Calculated properties

[MACE-MPA-0 (machine-learned potential)] Fe3Ge [Pm-3m], +2% biaxial strain in the (001) plane: E_strained − E_unstrained = 3.270 meV per atom, average in-plane normal stress (+ tensile, − compressive) = 1.775 GPa
[PET-MAD-S 1.6 (machine-learned potential)] ordered Hf₀.₂Ti₀.₈N [#139], uniaxially strained by +2.25% along [110]: E_strained − E_unstrained = 7.425 meV per atom, uniaxial stress (tension positive) = 10.18 GPa
[DFT (PBEsol)] LaSO [#64], biaxial ε∥ = -2.4%, (010) plane: E_strained − E_unstrained = 12.27 meV per atom, average in-plane normal stress (+ tensile, − compressive) = -4.347 GPa
[PET-OMAD-S (machine-learned potential)] Cd₅MgSe₄Te₂ [#156], [112̄0] axis strained by +1.6%, remaining dimensions unchanged: E_strained − E_unstrained = 1.500 meV per atom, uniaxial stress (tension positive) = 0.997 GPa